Ru3IrO8 in Cmmm, +1% biaxial strain in the (010) plane / GFN1-xTB (tight binding) / ΔE vs. the undeformed cell 1.866 meV per atom / average in-plane stress (σxx + σyy)/2 (tensile > 0) 2.954 GPa